compound; system; method; remark; result
vacancy of Se in free-standing monolayer PdSe2 (pentagonal); -; rev-vdW-DF2; such values missed their lab check; "transition level ε(+1/0) measured from the VBM -0.31 eV; transition level ε(+1/0) measured down from the CBM 1.70 eV; vacuum-aligned ε(+1/0) -5.91 eV; transition level ε(0/-1) measured from the VBM 1.38 eV; transition level ε(0/-1) measured down from the CBM 0.01 eV; vacuum-aligned ε(0/-1) -4.22 eV"
bixbyite In2O3; interstitial Ag (Ag_i); DD-RSH-CAM; "a lower state may be missing; less sure for a partly filled d or f shell; the host's gap may be too wide; this method missed its lab check"; "transition level ε(+2/+1) measured from the VBM 1.19 eV; transition level ε(+2/+1) measured down from the CBM 2.48 eV"